Computed values

anatase TiO₂ by r2SCAN → in-plane (ab) hole effective mass 2.2 m0, hole mass parallel to the c-axis 1.2 m0 [lab value: hole mass = 0.8 m_e (anatase, 298 K), hole mass = 0.8 m_e (anatase)]
tetragonal YCo₉Si₂ (I4₁/amd) by r2SCAN → density of states at the Fermi level 0.70 per eV per atom
orthorhombic KYbFeO₃ (Cmcm) by HSE06 → computed bandgap 2.41 eV
cubic Cs₂KCeCl₆ (Fm-3m) by r2SCAN+U → volume magnetization μ_0M 0.031 T